First-principles data

## gaseous Nb(NH2)2, name: diamidoniobium
ωB97M-V//ωB97X-D3(BJ) results
ground-state multiplicity: 4